Computed values

Formula; Case; Functional; Remark; Bond distance of the new O-Ti bond in the final state [angstrom]
non-crystalline TiO2 with 4.1 surface OH groups per square nanometer; "reaction C5H13O3Si* + H2O → C5H14O3Si + OH* at a full inhibitor layer of trimethoxy(propyl)silane (bound by Si(nPr)(OMe)3 + H* → SiC5H13O2* + CH4O; 2.0 per nm²), 1.46 nm² surface unit cell"; r²SCAN+rVV10; "one patch of a glass that a learned potential made; the reference surface relaxed to a lower form"; 1.82